r2SCAN meta-GGA run on Mo migration along the hcp Ru (10-13)[1-210] symmetric tilt GB (remark: this method missed its lab check) finished: activation energy including any defect formation (along [1-210]) = 3.26 eV, activation energy including any defect formation (along [30-3-2]) = 4.79 eV, activation energy in the easiest direction minus the bulk's = -2.00 eV, activation energy in the easiest direction minus the bulk's, plus the segregation energy = -2.27 eV
RPBE run on Al diffusion along the Σ5 (001) twist grain boundary in fcc Ir (remark: the same calculation in r2SCAN missed its lab check) finished: activation energy including any defect formation (along [310]) = 2.16 eV, activation energy including any defect formation (along [-130]) = 2.18 eV, activation energy in the easiest direction minus the bulk's = -1.69 eV, activation energy in the easiest direction minus the bulk's, plus the segregation energy = -1.90 eV